First-principles data

When monoclinic I4SSb4Se3 (Pm) is calculated with PBE+D3(BJ), the average distance between Se and its 3 nearest neighbours is 2.743 Å and the average distance between S and its 3 nearest neighbours is 2.634 Å. When monoclinic HfSi8TaTiV (Cm) is calculated with PBEsol, the volume per atom is 14 A^3/atom. When orthorhombic HfO5Se3Ta3 (Pmm2) is calculated with MACE-MPA-0 (machine-learned potential), the highest Gamma-point phonon wavenumber of the calculated cell is 641.7 cm-1. We ran r2SCAN on the B2 MnPd(110) surface (8.7 Å film) (remark: not the ground state) and found that its theoretical electronic band gap is 0.0 eV. When bulk MnPd (P4/mmm) is measured, the band gap is 0 eV (metallic, no gap).